Relaxed structures from a DFT study of Ir(PF3)4 adsorbed on Ir(111) precovered with 5.0 O per nm²

They can include metastable forms and reference structures, such as a clean host or a free molecule. Learned potentials proposed many of the starting structures, and made any amorphous part.

A slab (F12Ir151O8P4), relaxed in rev-vdW-DF2 with the first 100 atoms held:
175
Lattice="13.643 0 0 -6.8215 11.8152 0 0 0 30" pbc="T T F"
Ir 1.364 0.788 6
Ir 4.093 0.788 6
Ir 6.821 0.788 6
Ir 9.55 0.788 6
Ir 12.279 0.788 6
Ir 0 3.151 6
Ir 2.729 3.151 6
Ir 5.457 3.151 6
Ir 8.186 3.151 6
Ir 10.914 3.151 6
Ir -1.364 5.514 6
Ir 1.364 5.514 6
Ir 4.093 5.514 6
Ir 6.822 5.514 6
Ir 9.55 5.514 6
Ir -2.729 7.877 6
Ir 0 7.877 6
Ir 2.729 7.877 6
Ir 5.457 7.877 6
Ir 8.186 7.877 6
Ir -4.093 10.24 6
Ir -1.364 10.24 6
Ir 1.364 10.24 6
Ir 4.093 10.24 6
Ir 6.822 10.24 6
Ir 0 0 8.228
Ir 2.729 0 8.228
Ir 5.457 0 8.228
Ir 8.186 0 8.228
Ir 10.914 0 8.228
Ir -1.364 2.363 8.228
Ir 1.364 2.363 8.228
Ir 4.093 2.363 8.228
Ir 6.822 2.363 8.228
Ir 9.55 2.363 8.228
Ir -2.729 4.726 8.228
Ir 0 4.726 8.228
Ir 2.729 4.726 8.228
Ir 5.457 4.726 8.228
Ir 8.186 4.726 8.228
Ir -4.093 7.089 8.228
Ir -1.364 7.089 8.228
Ir 1.364 7.089 8.228
Ir 4.093 7.089 8.228
Ir 6.821 7.089 8.228
Ir -5.457 9.452 8.228
Ir -2.729 9.452 8.228
Ir 0 9.452 8.228
Ir 2.729 9.452 8.228
Ir 5.457 9.452 8.228
Ir 0 1.575 10.456
Ir 2.729 1.575 10.456
Ir 5.457 1.575 10.456
Ir 8.186 1.575 10.456
Ir 10.914 1.575 10.456
Ir -1.364 3.938 10.456
Ir 1.364 3.938 10.456
Ir 4.093 3.938 10.456
Ir 6.822 3.938 10.456
Ir 9.55 3.938 10.456
Ir -2.729 6.301 10.456
Ir 0 6.301 10.456
Ir 2.729 6.301 10.456
Ir 5.457 6.301 10.456
Ir 8.186 6.301 10.456
Ir -4.093 8.665 10.456
Ir -1.364 8.665 10.456
Ir 1.364 8.665 10.456
Ir 4.093 8.665 10.456
Ir 6.821 8.665 10.456
Ir -5.457 11.027 10.456
Ir -2.729 11.027 10.456
Ir 0 11.027 10.456
Ir 2.729 11.027 10.456
Ir 5.457 11.027 10.456
Ir 1.364 0.788 12.684
Ir 4.093 0.788 12.684
Ir 6.821 0.788 12.684
Ir 9.55 0.788 12.684
Ir 12.279 0.788 12.684
Ir 0 3.151 12.684
Ir 2.729 3.151 12.684
Ir 5.457 3.151 12.684
Ir 8.186 3.151 12.684
Ir 10.914 3.151 12.684
Ir -1.364 5.514 12.684
Ir 1.364 5.514 12.684
Ir 4.093 5.514 12.684
Ir 6.822 5.514 12.684
Ir 9.55 5.514 12.684
Ir -2.729 7.877 12.684
Ir 0 7.877 12.684
Ir 2.729 7.877 12.684
Ir 5.457 7.877 12.684
Ir 8.186 7.877 12.684
Ir -4.093 10.24 12.684
Ir -1.364 10.24 12.684
Ir 1.364 10.24 12.684
Ir 4.093 10.24 12.684
Ir 6.822 10.24 12.684
Ir 5.446 0.004 14.942
Ir 8.184 0.017 14.896
Ir 6.83 2.35 14.895
Ir 1.354 2.352 14.894
Ir 4.083 2.363 14.915
Ir 9.558 2.366 14.87
Ir 12.267 2.371 14.899
Ir -0.001 4.739 14.902
Ir 2.741 4.718 14.896
Ir 5.475 4.716 14.892
Ir 8.178 4.72 14.9
Ir 10.904 4.734 14.922
Ir -4.095 7.091 14.899
Ir -1.368 7.092 14.865
Ir 1.366 7.095 14.934
Ir 4.095 7.096 14.867
Ir 6.81 7.093 14.91
Ir 8.174 9.424 14.927
Ir -2.725 9.467 14.929
Ir -0.02 9.456 14.9
Ir 2.707 9.463 14.933
Ir 5.469 9.456 14.898
Ir -6.805 11.811 14.9
Ir 4.091 11.805 14.908
Ir 2.729 0.009 14.953
Ir 1.356 3.938 17.045
Ir 5.487 1.544 17.115
Ir -0.017 1.582 17.116
Ir 11 1.587 17.128
Ir -1.387 3.878 17.1
Ir 9.553 3.96 17.102
Ir 2.739 6.315 17.102
Ir 5.461 6.306 17.091
Ir 8.154 6.309 17.059
Ir -4.112 8.678 17.097
Ir 4.098 8.691 17.052
Ir -5.454 10.984 17.107
Ir 5.499 11.018 17.093
Ir -2.7 11.052 17.126
Ir -0.03 11.083 17.136
Ir 2.73 1.614 17.235
Ir 8.202 1.574 17.202
Ir 4.066 3.948 17.159
Ir 6.858 3.988 17.188
Ir 0.059 6.248 17.194
Ir -2.812 6.262 17.218
Ir 1.42 8.633 17.185
Ir -1.391 8.683 17.197
Ir 2.801 11.008 17.184
Ir 6.803 8.644 17.327
O 9.681 0.808 18.436
O 5.468 3.099 18.42
O -1.351 5.409 18.429
O 4.075 5.581 18.443
O 0.025 7.866 18.442
O 1.313 10.28 18.412
O 8.264 3.216 18.47
O -2.83 7.902 18.466
F -2.667 11.044 19.119
Ir 0.992 0.52 19.357
P 2.549 2.071 19.398
P 6.408 8.334 19.438
F 2.067 3.484 19.945
F 5.073 7.676 19.935
F 7.404 7.452 20.265
F 3.768 1.937 20.372
F 6.319 9.583 20.393
F -0.978 2.894 20.462
F -4.445 9.522 20.558
P -0.489 1.428 20.709
F 11.769 0.708 20.812
P -4.844 10.997 20.886
F -3.555 11.473 21.623
F -0.156 1.556 22.237
F -5.707 10.719 22.174

A slab (F12Ir151O8P4), relaxed in rev-vdW-DF2 with the first 100 atoms held:
175
Lattice="13.643 0 0 -6.8215 11.8152 0 0 0 30" pbc="T T F"
Ir 1.364 0.788 6
Ir 4.093 0.788 6
Ir 6.821 0.788 6
Ir 9.55 0.788 6
Ir 12.279 0.788 6
Ir 0 3.151 6
Ir 2.729 3.151 6
Ir 5.457 3.151 6
Ir 8.186 3.151 6
Ir 10.914 3.151 6
Ir -1.364 5.514 6
Ir 1.364 5.514 6
Ir 4.093 5.514 6
Ir 6.822 5.514 6
Ir 9.55 5.514 6
Ir -2.729 7.877 6
Ir 0 7.877 6
Ir 2.729 7.877 6
Ir 5.457 7.877 6
Ir 8.186 7.877 6
Ir -4.093 10.24 6
Ir -1.364 10.24 6
Ir 1.364 10.24 6
Ir 4.093 10.24 6
Ir 6.822 10.24 6
Ir 0 0 8.228
Ir 2.729 0 8.228
Ir 5.457 0 8.228
Ir 8.186 0 8.228
Ir 10.914 0 8.228
Ir -1.364 2.363 8.228
Ir 1.364 2.363 8.228
Ir 4.093 2.363 8.228
Ir 6.822 2.363 8.228
Ir 9.55 2.363 8.228
Ir -2.729 4.726 8.228
Ir 0 4.726 8.228
Ir 2.729 4.726 8.228
Ir 5.457 4.726 8.228
Ir 8.186 4.726 8.228
Ir -4.093 7.089 8.228
Ir -1.364 7.089 8.228
Ir 1.364 7.089 8.228
Ir 4.093 7.089 8.228
Ir 6.821 7.089 8.228
Ir -5.457 9.452 8.228
Ir -2.729 9.452 8.228
Ir 0 9.452 8.228
Ir 2.729 9.452 8.228
Ir 5.457 9.452 8.228
Ir 0 1.575 10.456
Ir 2.729 1.575 10.456
Ir 5.457 1.575 10.456
Ir 8.186 1.575 10.456
Ir 10.914 1.575 10.456
Ir -1.364 3.938 10.456
Ir 1.364 3.938 10.456
Ir 4.093 3.938 10.456
Ir 6.822 3.938 10.456
Ir 9.55 3.938 10.456
Ir -2.729 6.301 10.456
Ir 0 6.301 10.456
Ir 2.729 6.301 10.456
Ir 5.457 6.301 10.456
Ir 8.186 6.301 10.456
Ir -4.093 8.665 10.456
Ir -1.364 8.665 10.456
Ir 1.364 8.665 10.456
Ir 4.093 8.665 10.456
Ir 6.821 8.665 10.456
Ir -5.457 11.027 10.456
Ir -2.729 11.027 10.456
Ir 0 11.027 10.456
Ir 2.729 11.027 10.456
Ir 5.457 11.027 10.456
Ir 1.364 0.788 12.684
Ir 4.093 0.788 12.684
Ir 6.821 0.788 12.684
Ir 9.55 0.788 12.684
Ir 12.279 0.788 12.684
Ir 0 3.151 12.684
Ir 2.729 3.151 12.684
Ir 5.457 3.151 12.684
Ir 8.186 3.151 12.684
Ir 10.914 3.151 12.684
Ir -1.364 5.514 12.684
Ir 1.364 5.514 12.684
Ir 4.093 5.514 12.684
Ir 6.822 5.514 12.684
Ir 9.55 5.514 12.684
Ir -2.729 7.877 12.684
Ir 0 7.877 12.684
Ir 2.729 7.877 12.684
Ir 5.457 7.877 12.684
Ir 8.186 7.877 12.684
Ir -4.093 10.24 12.684
Ir -1.364 10.24 12.684
Ir 1.364 10.24 12.684
Ir 4.093 10.24 12.684
Ir 6.822 10.24 12.684
Ir 2.726 0 14.89
Ir 5.454 0.017 14.9
Ir 1.354 2.36 14.925
Ir 4.094 2.364 14.935
Ir 6.834 2.356 14.899
Ir 9.542 2.365 14.916
Ir 12.276 2.351 14.929
Ir 0.005 4.734 14.873
Ir 2.735 4.705 14.91
Ir 5.458 4.732 14.868
Ir 8.168 4.722 14.902
Ir 10.918 4.716 14.892
Ir -1.367 7.075 14.908
Ir 1.369 7.082 14.913
Ir 4.106 7.109 14.898
Ir 9.538 7.088 14.872
Ir -2.718 9.443 14.914
Ir -5.457 9.45 14.892
Ir 0.002 9.463 14.887
Ir 2.717 9.458 14.921
Ir 5.469 9.451 14.89
Ir 1.385 11.804 14.898
Ir 4.106 11.811 14.9
Ir 6.814 11.799 14.938
Ir 6.826 7.115 14.974
Ir -2.712 10.971 17.045
Ir -0.063 1.554 17.094
Ir 10.924 1.624 17.119
Ir -1.372 3.92 17.107
Ir 1.36 3.946 17.109
Ir 6.83 3.941 17.128
Ir 9.534 3.949 17.115
Ir -2.775 6.309 17.122
Ir 2.757 6.321 17.09
Ir 5.45 6.315 17.102
Ir 8.157 6.271 17.117
Ir -4.077 8.669 17.076
Ir -1.392 8.66 17.118
Ir 1.336 8.659 17.106
Ir 4.075 8.679 17.072
Ir -5.449 10.977 17.06
Ir -0.005 11.003 17.104
Ir 2.698 1.531 17.177
Ir 5.401 1.55 17.178
Ir 8.202 1.622 17.178
Ir 4.016 3.897 17.22
Ir -0.026 6.282 17.161
Ir 2.704 10.975 17.198
Ir 5.554 11.006 17.276
Ir 6.846 8.575 17.384
O 6.793 0.717 18.425
O 9.607 0.824 18.431
O 5.491 3.182 18.441
O 4.073 5.567 18.446
O -0.023 4.618 18.457
O 9.538 5.513 18.455
O -0.025 7.931 18.457
O 4.1 10.184 18.464
F 0.057 1.68 19.117
P 2.214 0.488 19.162
Ir 7.422 10.4 19.532
F -3.177 11.579 19.521
F 4.834 7.935 19.791
P 6.382 8.255 19.785
F 7.081 6.828 19.867
F 11.624 0.514 20.316
F 2.245 1.391 20.472
P 6.019 11.54 20.867
F -4.42 8.279 21.262
P -4.937 9.753 21.276
F 6.369 8.295 21.415
F -3.612 10.473 21.667
F -0.169 0.798 21.805
F 5.26 10.698 21.944
F -5.599 9.814 22.692

A slab (F12Ir151O8P4), relaxed in rev-vdW-DF2 with the first 100 atoms held:
175
Lattice="13.643 0 0 -6.8215 11.8152 0 0 0 30" pbc="T T F"
Ir 1.364 0.788 6
Ir 4.093 0.788 6
Ir 6.821 0.788 6
Ir 9.55 0.788 6
Ir 12.279 0.788 6
Ir 0 3.151 6
Ir 2.729 3.151 6
Ir 5.457 3.151 6
Ir 8.186 3.151 6
Ir 10.914 3.151 6
Ir -1.364 5.514 6
Ir 1.364 5.514 6
Ir 4.093 5.514 6
Ir 6.822 5.514 6
Ir 9.55 5.514 6
Ir -2.729 7.877 6
Ir 0 7.877 6
Ir 2.729 7.877 6
Ir 5.457 7.877 6
Ir 8.186 7.877 6
Ir -4.093 10.24 6
Ir -1.364 10.24 6
Ir 1.364 10.24 6
Ir 4.093 10.24 6
Ir 6.822 10.24 6
Ir 0 0 8.228
Ir 2.729 0 8.228
Ir 5.457 0 8.228
Ir 8.186 0 8.228
Ir 10.914 0 8.228
Ir -1.364 2.363 8.228
Ir 1.364 2.363 8.228
Ir 4.093 2.363 8.228
Ir 6.822 2.363 8.228
Ir 9.55 2.363 8.228
Ir -2.729 4.726 8.228
Ir 0 4.726 8.228
Ir 2.729 4.726 8.228
Ir 5.457 4.726 8.228
Ir 8.186 4.726 8.228
Ir -4.093 7.089 8.228
Ir -1.364 7.089 8.228
Ir 1.364 7.089 8.228
Ir 4.093 7.089 8.228
Ir 6.821 7.089 8.228
Ir -5.457 9.452 8.228
Ir -2.729 9.452 8.228
Ir 0 9.452 8.228
Ir 2.729 9.452 8.228
Ir 5.457 9.452 8.228
Ir 0 1.575 10.456
Ir 2.729 1.575 10.456
Ir 5.457 1.575 10.456
Ir 8.186 1.575 10.456
Ir 10.914 1.575 10.456
Ir -1.364 3.938 10.456
Ir 1.364 3.938 10.456
Ir 4.093 3.938 10.456
Ir 6.822 3.938 10.456
Ir 9.55 3.938 10.456
Ir -2.729 6.301 10.456
Ir 0 6.301 10.456
Ir 2.729 6.301 10.456
Ir 5.457 6.301 10.456
Ir 8.186 6.301 10.456
Ir -4.093 8.665 10.456
Ir -1.364 8.665 10.456
Ir 1.364 8.665 10.456
Ir 4.093 8.665 10.456
Ir 6.821 8.665 10.456
Ir -5.457 11.027 10.456
Ir -2.729 11.027 10.456
Ir 0 11.027 10.456
Ir 2.729 11.027 10.456
Ir 5.457 11.027 10.456
Ir 1.364 0.788 12.684
Ir 4.093 0.788 12.684
Ir 6.821 0.788 12.684
Ir 9.55 0.788 12.684
Ir 12.279 0.788 12.684
Ir 0 3.151 12.684
Ir 2.729 3.151 12.684
Ir 5.457 3.151 12.684
Ir 8.186 3.151 12.684
Ir 10.914 3.151 12.684
Ir -1.364 5.514 12.684
Ir 1.364 5.514 12.684
Ir 4.093 5.514 12.684
Ir 6.822 5.514 12.684
Ir 9.55 5.514 12.684
Ir -2.729 7.877 12.684
Ir 0 7.877 12.684
Ir 2.729 7.877 12.684
Ir 5.457 7.877 12.684
Ir 8.186 7.877 12.684
Ir -4.093 10.24 12.684
Ir -1.364 10.24 12.684
Ir 1.364 10.24 12.684
Ir 4.093 10.24 12.684
Ir 6.822 10.24 12.684
Ir 5.446 0.003 14.941
Ir 8.18 0.017 14.898
Ir 10.911 0.001 14.936
Ir 1.357 2.35 14.894
Ir 4.085 2.361 14.913
Ir 6.833 2.351 14.896
Ir 9.555 2.364 14.868
Ir 12.267 2.355 14.901
Ir -0.01 4.728 14.908
Ir 2.74 4.716 14.889
Ir 5.479 4.715 14.894
Ir 8.191 4.712 14.926
Ir 10.9 4.734 14.919
Ir -1.37 7.09 14.866
Ir 1.376 7.096 14.914
Ir 4.1 7.096 14.863
Ir 6.811 7.091 14.915
Ir 9.537 7.096 14.877
Ir 8.171 9.427 14.927
Ir -2.727 9.464 14.93
Ir -0.018 9.453 14.897
Ir 2.71 9.47 14.933
Ir 5.467 9.459 14.9
Ir -6.805 11.813 14.903
Ir 2.727 0.006 14.951
Ir 1.318 3.957 17.039
Ir 5.484 1.539 17.111
Ir 0.023 1.552 17.118
Ir -1.322 3.994 17.098
Ir 0.02 6.242 17.114
Ir -2.758 6.306 17.129
Ir 2.748 6.316 17.094
Ir 5.46 6.311 17.088
Ir 8.159 6.311 17.061
Ir -4.116 8.681 17.117
Ir 4.095 8.686 17.051
Ir -5.458 10.989 17.11
Ir -2.7 11.046 17.124
Ir 5.493 11.025 17.094
Ir -0.038 11.072 17.134
Ir 2.741 1.626 17.23
Ir 8.192 1.567 17.202
Ir 11.009 1.555 17.203
Ir 4.055 3.958 17.153
Ir 6.855 3.984 17.181
Ir 9.575 4.027 17.211
Ir 1.422 8.609 17.181
Ir -1.387 8.674 17.191
Ir 2.783 11.001 17.19
Ir 6.809 8.647 17.32
O 5.459 3.103 18.408
O 11.022 3.212 18.435
O 4.071 5.579 18.444
O 0.019 7.781 18.424
O 1.297 10.256 18.409
O 9.611 0.761 18.457
O 8.208 3.199 18.468
O -2.816 7.85 18.454
F -2.667 11.039 19.118
Ir 1.012 0.509 19.376
P 2.589 2.039 19.401
P 6.394 8.346 19.43
F 5.05 7.701 19.923
F 2.141 3.456 19.961
F 7.376 7.46 20.267
F 3.818 1.877 20.358
F 6.309 9.601 20.38
F -4.429 9.495 20.537
F -0.731 2.983 20.612
F 11.758 0.889 20.736
P -0.428 1.455 20.746
P -4.824 10.966 20.89
F -3.533 11.428 21.633
F -5.683 10.664 22.176
F -0.159 1.416 22.292

A slab (F12Ir151O8P4), relaxed in rev-vdW-DF2 with the first 100 atoms held:
175
Lattice="13.643 0 0 -6.8215 11.8152 0 0 0 30" pbc="T T F"
Ir 1.364 0.788 6
Ir 4.093 0.788 6
Ir 6.821 0.788 6
Ir 9.55 0.788 6
Ir 12.279 0.788 6
Ir 0 3.151 6
Ir 2.729 3.151 6
Ir 5.457 3.151 6
Ir 8.186 3.151 6
Ir 10.914 3.151 6
Ir -1.364 5.514 6
Ir 1.364 5.514 6
Ir 4.093 5.514 6
Ir 6.822 5.514 6
Ir 9.55 5.514 6
Ir -2.729 7.877 6
Ir 0 7.877 6
Ir 2.729 7.877 6
Ir 5.457 7.877 6
Ir 8.186 7.877 6
Ir -4.093 10.24 6
Ir -1.364 10.24 6
Ir 1.364 10.24 6
Ir 4.093 10.24 6
Ir 6.822 10.24 6
Ir 0 0 8.228
Ir 2.729 0 8.228
Ir 5.457 0 8.228
Ir 8.186 0 8.228
Ir 10.914 0 8.228
Ir -1.364 2.363 8.228
Ir 1.364 2.363 8.228
Ir 4.093 2.363 8.228
Ir 6.822 2.363 8.228
Ir 9.55 2.363 8.228
Ir -2.729 4.726 8.228
Ir 0 4.726 8.228
Ir 2.729 4.726 8.228
Ir 5.457 4.726 8.228
Ir 8.186 4.726 8.228
Ir -4.093 7.089 8.228
Ir -1.364 7.089 8.228
Ir 1.364 7.089 8.228
Ir 4.093 7.089 8.228
Ir 6.821 7.089 8.228
Ir -5.457 9.452 8.228
Ir -2.729 9.452 8.228
Ir 0 9.452 8.228
Ir 2.729 9.452 8.228
Ir 5.457 9.452 8.228
Ir 0 1.575 10.456
Ir 2.729 1.575 10.456
Ir 5.457 1.575 10.456
Ir 8.186 1.575 10.456
Ir 10.914 1.575 10.456
Ir -1.364 3.938 10.456
Ir 1.364 3.938 10.456
Ir 4.093 3.938 10.456
Ir 6.822 3.938 10.456
Ir 9.55 3.938 10.456
Ir -2.729 6.301 10.456
Ir 0 6.301 10.456
Ir 2.729 6.301 10.456
Ir 5.457 6.301 10.456
Ir 8.186 6.301 10.456
Ir -4.093 8.665 10.456
Ir -1.364 8.665 10.456
Ir 1.364 8.665 10.456
Ir 4.093 8.665 10.456
Ir 6.821 8.665 10.456
Ir -5.457 11.027 10.456
Ir -2.729 11.027 10.456
Ir 0 11.027 10.456
Ir 2.729 11.027 10.456
Ir 5.457 11.027 10.456
Ir 1.364 0.788 12.684
Ir 4.093 0.788 12.684
Ir 6.821 0.788 12.684
Ir 9.55 0.788 12.684
Ir 12.279 0.788 12.684
Ir 0 3.151 12.684
Ir 2.729 3.151 12.684
Ir 5.457 3.151 12.684
Ir 8.186 3.151 12.684
Ir 10.914 3.151 12.684
Ir -1.364 5.514 12.684
Ir 1.364 5.514 12.684
Ir 4.093 5.514 12.684
Ir 6.822 5.514 12.684
Ir 9.55 5.514 12.684
Ir -2.729 7.877 12.684
Ir 0 7.877 12.684
Ir 2.729 7.877 12.684
Ir 5.457 7.877 12.684
Ir 8.186 7.877 12.684
Ir -4.093 10.24 12.684
Ir -1.364 10.24 12.684
Ir 1.364 10.24 12.684
Ir 4.093 10.24 12.684
Ir 6.822 10.24 12.684
Ir 2.717 0.007 14.911
Ir 5.469 0.012 14.938
Ir 10.919 -0.001 14.926
Ir 4.094 2.345 14.904
Ir -1.367 2.372 14.929
Ir 1.359 2.369 14.912
Ir 6.821 2.372 14.887
Ir 9.55 2.362 14.918
Ir -0.009 4.715 14.895
Ir 2.742 4.722 14.897
Ir 5.464 4.727 14.882
Ir 8.186 4.713 14.874
Ir -1.353 7.083 14.893
Ir 1.369 7.111 14.887
Ir 4.093 7.108 14.891
Ir 6.838 7.092 14.907
Ir 9.539 7.09 14.896
Ir 8.173 9.435 14.937
Ir -2.74 9.461 14.88
Ir -0.015 9.466 14.921
Ir 2.734 9.457 14.867
Ir 5.469 9.46 14.91
Ir 1.383 11.812 14.898
Ir 6.821 11.801 14.934
Ir -2.714 4.707 14.974
Ir 5.388 6.342 17.022
Ir 10.89 1.54 17.109
Ir 0.022 1.557 17.104
Ir 8.197 1.554 17.116
Ir 1.372 3.961 17.082
Ir 4.111 3.957 17.077
Ir 0.031 6.317 17.09
Ir 8.2 6.262 17.078
Ir -2.693 6.353 17.091
Ir 2.764 6.353 17.119
Ir 4.096 8.622 17.142
Ir -4.085 8.694 17.134
Ir -1.376 8.661 17.116
Ir 1.345 8.664 17.097
Ir -5.426 10.999 17.123
Ir -2.74 11.041 17.078
Ir 2.732 1.617 17.164
Ir 5.421 1.572 17.197
Ir 6.827 3.997 17.198
Ir 9.451 3.956 17.155
Ir -0.068 10.988 17.2
Ir 2.77 11.069 17.198
Ir 5.531 11.07 17.243
Ir -1.304 3.985 17.292
Ir 6.863 8.612 17.289
O 6.857 0.807 18.441
O 10.829 3.101 18.368
O 1.419 5.564 18.41
O 1.355 10.173 18.434
O 4.135 10.181 18.445
O 5.396 3.214 18.463
O -2.724 7.895 18.463
O 8.186 4.817 18.551
F -0.775 4.257 19.182
P 2.267 1.579 19.337
Ir 0.485 0.207 19.399
P 6.654 8.062 19.382
F 6.065 6.655 19.791
F 2.041 2.949 20.092
F 3.497 1.098 20.228
F 7.96 7.975 20.245
F 5.753 8.917 20.335
F 11.207 1.315 20.427
P 12.713 1.181 20.822
F -4.06 10.148 20.846
P -5.385 10.939 21.098
F -0.649 2.607 21.377
F 7.511 9.932 22.037
F 1.942 0.085 22.235
F 12.507 0.438 22.197

A slab (F12Ir151O8P4), relaxed in rev-vdW-DF2 with the first 100 atoms held:
175
Lattice="13.643 0 0 -6.8215 11.8152 0 0 0 30" pbc="T T F"
Ir 1.364 0.788 6
Ir 4.093 0.788 6
Ir 6.821 0.788 6
Ir 9.55 0.788 6
Ir 12.279 0.788 6
Ir 0 3.151 6
Ir 2.729 3.151 6
Ir 5.457 3.151 6
Ir 8.186 3.151 6
Ir 10.914 3.151 6
Ir -1.364 5.514 6
Ir 1.364 5.514 6
Ir 4.093 5.514 6
Ir 6.822 5.514 6
Ir 9.55 5.514 6
Ir -2.729 7.877 6
Ir 0 7.877 6
Ir 2.729 7.877 6
Ir 5.457 7.877 6
Ir 8.186 7.877 6
Ir -4.093 10.24 6
Ir -1.364 10.24 6
Ir 1.364 10.24 6
Ir 4.093 10.24 6
Ir 6.822 10.24 6
Ir 0 0 8.228
Ir 2.729 0 8.228
Ir 5.457 0 8.228
Ir 8.186 0 8.228
Ir 10.914 0 8.228
Ir -1.364 2.363 8.228
Ir 1.364 2.363 8.228
Ir 4.093 2.363 8.228
Ir 6.822 2.363 8.228
Ir 9.55 2.363 8.228
Ir -2.729 4.726 8.228
Ir 0 4.726 8.228
Ir 2.729 4.726 8.228
Ir 5.457 4.726 8.228
Ir 8.186 4.726 8.228
Ir -4.093 7.089 8.228
Ir -1.364 7.089 8.228
Ir 1.364 7.089 8.228
Ir 4.093 7.089 8.228
Ir 6.821 7.089 8.228
Ir -5.457 9.452 8.228
Ir -2.729 9.452 8.228
Ir 0 9.452 8.228
Ir 2.729 9.452 8.228
Ir 5.457 9.452 8.228
Ir 0 1.575 10.456
Ir 2.729 1.575 10.456
Ir 5.457 1.575 10.456
Ir 8.186 1.575 10.456
Ir 10.914 1.575 10.456
Ir -1.364 3.938 10.456
Ir 1.364 3.938 10.456
Ir 4.093 3.938 10.456
Ir 6.822 3.938 10.456
Ir 9.55 3.938 10.456
Ir -2.729 6.301 10.456
Ir 0 6.301 10.456
Ir 2.729 6.301 10.456
Ir 5.457 6.301 10.456
Ir 8.186 6.301 10.456
Ir -4.093 8.665 10.456
Ir -1.364 8.665 10.456
Ir 1.364 8.665 10.456
Ir 4.093 8.665 10.456
Ir 6.821 8.665 10.456
Ir -5.457 11.027 10.456
Ir -2.729 11.027 10.456
Ir 0 11.027 10.456
Ir 2.729 11.027 10.456
Ir 5.457 11.027 10.456
Ir 1.364 0.788 12.684
Ir 4.093 0.788 12.684
Ir 6.821 0.788 12.684
Ir 9.55 0.788 12.684
Ir 12.279 0.788 12.684
Ir 0 3.151 12.684
Ir 2.729 3.151 12.684
Ir 5.457 3.151 12.684
Ir 8.186 3.151 12.684
Ir 10.914 3.151 12.684
Ir -1.364 5.514 12.684
Ir 1.364 5.514 12.684
Ir 4.093 5.514 12.684
Ir 6.822 5.514 12.684
Ir 9.55 5.514 12.684
Ir -2.729 7.877 12.684
Ir 0 7.877 12.684
Ir 2.729 7.877 12.684
Ir 5.457 7.877 12.684
Ir 8.186 7.877 12.684
Ir -4.093 10.24 12.684
Ir -1.364 10.24 12.684
Ir 1.364 10.24 12.684
Ir 4.093 10.24 12.684
Ir 6.822 10.24 12.684
Ir 1.364 7.093 14.844
Ir 2.715 0.007 14.917
Ir 5.472 0.004 14.888
Ir 8.201 0.01 14.928
Ir 10.925 0.003 14.89
Ir 1.383 2.369 14.919
Ir 4.108 2.364 14.861
Ir 9.521 2.375 14.94
Ir 12.262 2.375 14.89
Ir 0.013 4.714 14.89
Ir 2.739 4.744 14.89
Ir 5.456 4.711 14.928
Ir 10.899 4.738 14.918
Ir -1.357 7.077 14.882
Ir 4.079 7.099 14.93
Ir 6.817 7.085 14.915
Ir 9.547 7.079 14.859
Ir -5.446 9.443 14.893
Ir -0.005 9.441 14.906
Ir 5.457 9.431 14.918
Ir -2.737 9.457 14.914
Ir 2.721 9.457 14.862
Ir 6.811 11.81 14.898
Ir 6.837 2.373 14.992
Ir 8.185 4.705 14.989
Ir -1.356 3.919 17.032
Ir 0.026 10.95 17.037
Ir -0.034 1.592 17.059
Ir 5.434 1.558 17.117
Ir 10.928 1.581 17.074
Ir 4.097 3.945 17.098
Ir -2.688 6.299 17.087
Ir -0.01 6.296 17.082
Ir 5.415 6.305 17.053
Ir 8.204 6.31 17.107
Ir -1.327 8.661 17.101
Ir 1.298 8.666 17.13
Ir -5.457 11.042 17.105
Ir -2.751 11.024 17.094
Ir 2.736 11.047 17.086
Ir 2.668 1.53 17.215
Ir 1.326 3.894 17.176
Ir 2.723 6.3 17.173
Ir 6.798 8.636 17.184
Ir -4.05 8.707 17.205
Ir 4.112 8.664 17.199
Ir 5.452 11.101 17.169
Ir 8.126 1.467 17.33
Ir 6.755 4.005 17.333
Ir 9.643 3.986 17.345
O 2.776 3.167 18.435
O 1.275 5.517 18.428
O -2.626 7.843 18.444
O 2.64 7.926 18.428
O 4.043 10.303 18.448
O 6.86 10.304 18.437
O 4.106 0.722 18.457
O 8.205 7.84 18.455
F -1.555 4.292 19.305
F 5.283 5.951 19.309
F 0.366 11.034 19.309
P 7.659 0.845 19.533
Ir 8.2 3.134 19.546
P 10.456 3.837 19.512
P 6.468 4.729 19.535
F 11.013 2.526 20.228
F 6.298 1.019 20.331
F 7.293 5.829 20.326
F 8.705 0.329 20.608
F 5.506 4.083 20.614
F 10.375 4.94 20.65
P 8.226 3.13 21.755
F 7.114 2.348 22.529
F 9.476 2.544 22.493
F 8.121 4.49 22.52
